- Al3Sc (Pm-3m, #221), off-center Co on Sc's site: PBEsol + defect scattering theory (remark: not checked against measurements; it's magnetic in only some functionals) Δρ0/c in the dilute limit 26.6 μΩ cm per at.%
- Rh (Fm-3m, #225), substitutional silver impurity: PBEsol + defect scattering theory Δρ0/c in the dilute limit 2.17 μΩ cm per at.%
- RuSi (Pm-3m, #221), germanium incorporated on the silicon sublattice: PBEsol + defect scattering theory (remark: not checked against measurements) Δρ0/c in the dilute limit 0.179 μΩ cm per at.%
- CuAl (C2/m), Mg on Al's site, the 2d Al site, cell with β = 125°: LAK + defect scattering theory (remark: not checked against measurements) direction-averaged residual resistivity per atomic percent in the dilute limit 2.03 μΩ cm per at.%
- Al3Ti (I4/mmm, #139), ruthenium incorporated on the aluminum sublattice, the 4d Al site, D022 structure: RPBE + defect scattering theory (remark: not checked against measurements) direction-averaged residual resistivity per atomic percent in the dilute limit 46.4 μΩ cm per at.%
- Ru (P6_3/mmc, #194), interstitial oxygen: RPBE + defect scattering theory direction-averaged residual resistivity per atomic percent in the dilute limit 6.63 μΩ cm per at.%
- Re2Al (I4/mmm), off-center O on Al's site: LAK + defect scattering theory (remark: not checked against measurements) direction-averaged residual resistivity per atomic percent in the dilute limit 27.3 μΩ cm per at.%
- Ta2Si (I4/mcm, #140), native silicon interstitial: PBEsol + defect scattering theory (remark: not checked against measurements; a host atom left its site as it relaxed; spin-orbit coupling would change it) direction-averaged residual resistivity per atomic percent in the dilute limit 36.9 μΩ cm per at.%
- Mo (Im-3m), Rh on Mo's site: RPBE + defect scattering theory Δρ0/c in the dilute limit 5.89 μΩ cm per at.%
- TiSi2 (Fddd, #70), antimony incorporated on the silicon sublattice, with a the shortest axis and c the longest: r2SCAN + defect scattering theory (remark: not checked against measurements) direction-averaged residual resistivity per atomic percent in the dilute limit 1.37 μΩ cm per at.%, a-axis residual resistivity per atomic percent in the dilute limit 1.35 μΩ cm per at.%, dilute-limit defect resistivity per at.% for current along b 1.17 μΩ cm per at.%, specific residual resistivity along the c axis (dilute limit) 1.60 μΩ cm per at.%
- ZrSi2 (Cmcm, #63), boron incorporated on the silicon sublattice, the 4c Si site whose nearest neighbor is Si at 2.60 Å: LAK + defect scattering theory (remark: not checked against measurements) direction-averaged residual resistivity per atomic percent in the dilute limit 2.48 μΩ cm per at.%
- WSi2 (I4/mmm, #139), interstitial chlorine: RPBE + defect scattering theory (remark: not checked against measurements; only the initial slope, as a whole at.% may add far less) direction-averaged residual resistivity per atomic percent in the dilute limit 48.3 μΩ cm per at.%
- Al5Mo (R-3c, #167), missing molybdenum atom: PBEsol + defect scattering theory (remark: not checked against measurements) direction-averaged residual resistivity per atomic percent in the dilute limit 87.6 μΩ cm per at.%
- LiAl (Fd-3m, #227), missing lithium atom: r2SCAN + defect scattering theory (remark: not checked against measurements; may not be converged with the cell's size) Δρ0/c in the dilute limit 4.73 μΩ cm per at.%
- MoSi2 (I4/mmm), Mo vacancy: RPBE + defect scattering theory (remark: not checked against measurements; only the initial slope, as a whole at.% may add far less) direction-averaged residual resistivity per atomic percent in the dilute limit 86.7 μΩ cm per at.%
- CoSi (P213), Re on Si's site: PBEsol + defect scattering theory (remark: not checked against measurements; only the initial slope, as a whole at.% may add far less; may not be converged with the cell's size) Δρ0/c in the dilute limit 441 μΩ cm per at.%
- Mo3Si (Pm-3n), Ge on Mo's site: LAK + defect scattering theory (remark: not checked against measurements) Δρ0/c in the dilute limit 16.1 μΩ cm per at.%
- Al3Hf (I4/mmm), interstitial O, D022 structure: LAK + defect scattering theory (remark: not checked against measurements; another form has nearly the same energy) direction-averaged residual resistivity per atomic percent in the dilute limit 20.7 μΩ cm per at.%
- Al5W (P6_322, #182), missing aluminum atom, the 6g Al site: PBEsol + defect scattering theory (remark: not checked against measurements; only the initial slope, as a whole at.% may add far less; may not be converged with the cell's size) direction-averaged residual resistivity per atomic percent in the dilute limit 11.5 μΩ cm per at.%
- W (Im-3m, #229), substitutional rhodium impurity: PBEsol + defect scattering theory Δρ0/c in the dilute limit 8.74 μΩ cm per at.%
- LuSi (Cmcm, #63), interstitial nitrogen: LAK + defect scattering theory (remark: not checked against measurements) direction-averaged residual resistivity per atomic percent in the dilute limit 33.6 μΩ cm per at.%
- RhSi (Pnma), Rh vacancy: PBEsol + defect scattering theory (remark: not checked against measurements; only the initial slope, as a whole at.% may add far less) direction-averaged residual resistivity per atomic percent in the dilute limit 89.7 μΩ cm per at.%
- TaSi2 (P6_222, #180), interstitial fluorine: PBEsol + defect scattering theory (remark: not checked against measurements) direction-averaged residual resistivity per atomic percent in the dilute limit 42.2 μΩ cm per at.%
- IrSi (Pnma, #62), antisite silicon on the iridium sublattice: LAK + defect scattering theory (remark: not checked against measurements; the crystal distorts easily, so it may depend on the cell; only the initial slope, as a whole at.% may add far less; may not be converged with the cell's size; may depend on the cell's size) direction-averaged residual resistivity per atomic percent in the dilute limit 189 μΩ cm per at.%